DFT results

HSE06 on r2SCAN geometries run on Ga2O3 in the amorphous phase, O atom (neighbours Ga at 1.83 Å (which has 4 O), Ga at 1.89 Å (5 O), Ga at 2.14 Å (5 O); 1.59 Å from the defect) at an O vacancy (charge +2; the missing O was bonded to 3 Ga; nearest metals Ga at 1.4 Å, Ga at 2.0 Å, Ga at 2.3 Å, Ga at 2.7 Å and Ga at 3.3 Å) (remark: such values missed their lab check; a learned potential made the glass) finished: NQCC C_Q for ¹⁷O = 6.33 MHz, asymmetry ηQ of the quadrupole coupling tensor = 0.56